[the study of a defect (r2SCAN, against HSE06's band edges)] Sr2GeO4 (space group Pna2_1, orthorhombic), point defect H_i: mid-gap defect formation energy in the most favourable chemical-potential limit = 0.50 eV